First-principles data

At the ωB97X-D3(BJ) level, the gas-phase reaction Ru(C2H5)Cp(CO)2 + Si(OH)(NH2)3 → Ru(OSi(NH2)3)(C2H5)(CO)2 + CpH (second reactant: a molecular model of a silanol on nitride; surface modeled: silicon nitride) shows a H-C distance (new bond in the second product) of 1.11 Å and a H-C Mayer bond order (new bond in the second product) of 0.92.

At the ωB97X-D3(BJ) level, the transition state of the gas-phase protolysis Al(CH3CH(CH3)O)(CH3)2 + HCl → Al(CH3CH(CH3)O)(CH3)Cl + CH4 (singlet path) shows a H-C distance (forming bond) of 1.66 Å and a H-C Mayer bond order (forming bond) of 0.20.